DFT results

According to r²SCAN+rVV10, NiBi2O6 in P321 has a bulk modulus K of 138 GPa.
According to r²SCAN, Ru3Ni3Ta2 in Pmmm has a bulk modulus K of 267 GPa.
At the r²SCAN+rVV10 level, PbSnB2O6 in R-3 shows a bulk modulus K of 126 GPa.
According to r²SCAN, CuAs2O6 in C2/m has a bulk modulus K of 156 GPa.
At the r²SCAN+rVV10 level, OsCd8Hg7Te8S8 in P1 shows a bulk modulus K of 48 GPa.
At the r²SCAN level, VZn35O36 in P3m1 shows a bulk modulus K of 148 GPa.
At the r²SCAN+rVV10 level, NbSnSrNaO6 in P21 shows a bulk modulus K of 153 GPa.
At the r²SCAN level, Sn2SiO6 in C2/c shows a bulk modulus K of 43 GPa.
According to r²SCAN, Nb4VNi4P4 in I4/m has a bulk modulus K of 230 GPa.
According to r²SCAN, RuCd31O16Te16 in C2 has a bulk modulus K of 66 GPa.
According to r²SCAN, Cu4MgY3 in R-3m has a bulk modulus K of 73 GPa.
At the r²SCAN+rVV10 level, Ti3MgN4 in I4/mmm shows a bulk modulus K of 271 GPa.
According to r²SCAN, Pd2Ag2Al in I4/mmm has a bulk modulus K of 135 GPa.
According to r²SCAN, Ga6Y2Ca in P6/mmm has a bulk modulus K of 72 GPa.
According to r²SCAN+rVV10, Bi2MnEr6 in P-62m has a bulk modulus K of 61 GPa.
At the r²SCAN+rVV10 level, GaBe2CuTe4 in I-42m shows a bulk modulus K of 60 GPa.
At the r²SCAN+rVV10 level, ullmannite-type IrSbSe shows a bulk modulus K of 148 GPa.
According to r²SCAN+rVV10, Ga3PdSr in Cmcm has a bulk modulus K of 78 GPa.
At the r²SCAN level, Ca3PdBi2 in Pnma shows a bulk modulus K of 42 GPa.
At the r²SCAN+rVV10 level, Cu2CdGeTe4 in Pmn21 shows a bulk modulus K of 54 GPa.
According to r²SCAN, GaCuPd4 in C2/m has a bulk modulus K of 173 GPa.
At the r²SCAN level, GaCo2Mn2Ge in Pmc21 shows a bulk modulus K of 130 GPa.
At the r²SCAN level, Na3SrMnN3 in R-3 shows a bulk modulus K of 60 GPa.
According to r²SCAN, Sm2GeO2(BO3)2 in C2/c has a bulk modulus K of 93 GPa.